Computed values

According to r2SCAN, Zr₂CoH₅ [P4/ncc, No. 130] has a ⟨q_Bader⟩(Zr) of 1.68 e, a ⟨q_Bader⟩(Co) of -0.11 e and a ⟨q_Bader⟩(H) of -0.65 e.